Simulation summary

r2SCAN on r2SCAN+rVV10 geometries predicts that a free-standing (001) film of 5 cation layers cut from polar orthorhombic (Pca21) Hf0.5Zr0.5O2 (polar axis c, Hf and Zr in alternate planes, bare, faces named by its polarization as cut) (remark: not checked against measurements; the film left that phase as it relaxed, and what it became depends on the search) has an excess energy per surface area (mean of both faces, relative to the crystal) of 1.598 J/m², an energy relative to the bulk monoclinic (P21/c) phase of 582.8 meV per cation and a vacuum level at the polarization's positive face minus that at its negative face of 0.05 eV.
LDA on r2SCAN+rVV10 geometries predicts that the 5-cation-layer free-standing (111) slab of cubic P-43m ZrO2 (2 F in place of one O, substitution density 2 per 45 Å² on each surface) (remark: not checked against measurements; the film left that phase as it relaxed, and what it became depends on the search) has an excess energy per surface area (mean of both faces, relative to the crystal and free HF and H2O at 0 K) of -0.201 J/m², an energy relative to the bulk monoclinic (P21/c) phase and free HF and H2O at 0 K of 8.6 meV per cation and a magnitude of the difference between its faces' vacuum levels of 0.00 eV.
r2SCAN on r2SCAN+rVV10 geometries gives a free-standing (111) film of 8 cation layers cut from polar orthorhombic (Pca21) HfO2 (polar axis c, with 4 × (O replaced by 2 F) on each face per 45 Å² cell) (remark: not checked against measurements; includes the effect of the field from its faces' net charge) an excess energy per surface area (mean of both faces, relative to the crystal and free HF and H2O at 0 K) of -0.929 J/m², an energy relative to the bulk monoclinic (P21/c) phase and free HF and H2O at 0 K of -101.2 meV per cation and an energy change from the bare film (per O replaced by 2 F, taking up HF and giving off H2O, negative if favorable) of -1.780 eV.